First-principles data

## Y3RhIn2Al3 [P-62m]
r²SCAN results
ρλ along the worst axis: 28.2 ×10⁻¹⁶ Ω m²

## Zn<sub>3</sub>ScY<sub>2</sub> [P-3m1, No. 164]
r²SCAN results
formation energy from the elements: -0.38 eV per atom